First-principles data

rhombohedral ZnGaPS (R3m), holes
functional: r²SCAN + spin-orbit coupling
thermoelectric power (TEP) at 600 K with doping of 1e+18 per cubic centimetre: 599 μV K⁻¹
thermoelectric power (TEP) at 600 K with doping of 1e+19 per cubic centimetre: 402 μV K⁻¹
thermoelectric power (TEP) at 600 K with doping of 1e+20 per cubic centimetre: 217 μV K⁻¹
thermoelectric power (TEP) at 600 K with doping of 1e+21 per cubic centimetre: 86 μV K⁻¹

HoD3-type SmH<sub>3</sub>, holes
functional: HSE06
thermoelectric power (TEP) at 600 K with doping of 1e+18 per cubic centimetre: 383 μV K⁻¹
thermoelectric power (TEP) at 600 K with doping of 1e+19 per cubic centimetre: 247 μV K⁻¹
thermoelectric power (TEP) at 600 K with doping of 1e+20 per cubic centimetre: 89 μV K⁻¹

monoclinic AgAlP<sub>2</sub>Se<sub>6</sub> (C2), holes
functional: HSE06 + spin-orbit coupling
thermoelectric power (TEP) at 600 K with doping of 1e+18 per cubic centimetre: 600 μV K⁻¹
thermoelectric power (TEP) at 600 K with doping of 1e+19 per cubic centimetre: 404 μV K⁻¹
thermoelectric power (TEP) at 600 K with doping of 1e+20 per cubic centimetre: 232 μV K⁻¹
thermoelectric power (TEP) at 600 K with doping of 1e+21 per cubic centimetre: 117 μV K⁻¹

orthorhombic Sb<sub>4</sub>Se<sub>3</sub>S<sub>3</sub> (Pmc2<sub>1</sub>), CB electrons
functional: HSE06 + spin-orbit coupling
thermoelectric power (TEP) at 600 K with doping of 1e+18 per cubic centimetre: -578 μV K⁻¹
thermoelectric power (TEP) at 600 K with doping of 1e+19 per cubic centimetre: -381 μV K⁻¹
thermoelectric power (TEP) at 600 K with doping of 1e+20 per cubic centimetre: -188 μV K⁻¹
thermoelectric power (TEP) at 600 K with doping of 1e+21 per cubic centimetre: -28 μV K⁻¹

tetragonal CaTi<sub>4</sub>O<sub>9</sub> (P4/n), CB electrons
functional: HSE06 + spin-orbit coupling
thermoelectric power (TEP) at 600 K with doping of 1e+18 per cubic centimetre: -679 μV K⁻¹
thermoelectric power (TEP) at 600 K with doping of 1e+19 per cubic centimetre: -480 μV K⁻¹
thermoelectric power (TEP) at 600 K with doping of 1e+20 per cubic centimetre: -283 μV K⁻¹
thermoelectric power (TEP) at 600 K with doping of 1e+21 per cubic centimetre: -96 μV K⁻¹

tetragonal AgCuAl<sub>2</sub>S<sub>4</sub> (I-42m), CB electrons
functional: r²SCAN + spin-orbit coupling
thermoelectric power (TEP) at 600 K with doping of 1e+18 per cubic centimetre: -410 μV K⁻¹
thermoelectric power (TEP) at 600 K with doping of 1e+19 per cubic centimetre: -219 μV K⁻¹
thermoelectric power (TEP) at 600 K with doping of 1e+20 per cubic centimetre: -75 μV K⁻¹

hexagonal SiP<sub>2</sub>O<sub>7</sub> (P6<sub>3</sub>/m), holes
functional: r²SCAN + spin-orbit coupling
thermoelectric power (TEP) at 600 K with doping of 1e+18 per cubic centimetre: 801 μV K⁻¹
thermoelectric power (TEP) at 600 K with doping of 1e+19 per cubic centimetre: 603 μV K⁻¹
thermoelectric power (TEP) at 600 K with doping of 1e+20 per cubic centimetre: 405 μV K⁻¹
thermoelectric power (TEP) at 600 K with doping of 1e+21 per cubic centimetre: 210 μV K⁻¹

rhombohedral KAsF<sub>6</sub> (R-3), holes
functional: r²SCAN + spin-orbit coupling
remark: The holes are so heavy that they may hop rather than move in bands, which the calculation assumes
thermoelectric power (TEP) at 600 K with doping of 1e+18 per cubic centimetre: 868 μV K⁻¹
thermoelectric power (TEP) at 600 K with doping of 1e+19 per cubic centimetre: 670 μV K⁻¹
thermoelectric power (TEP) at 600 K with doping of 1e+20 per cubic centimetre: 472 μV K⁻¹
thermoelectric power (TEP) at 600 K with doping of 1e+21 per cubic centimetre: 276 μV K⁻¹